With DFT (PBE), we obtain for HfZr2CN2 in C2 (uniaxial [010] strain of +3.6%) an electronic density of states near the Fermi level (within about 0.4 eV) of 0.277 states/eV per atom, a total energy per atom referenced to zero strain of 17.64 meV per atom and a σ (uniaxial, tension positive) of 12.64 GPa.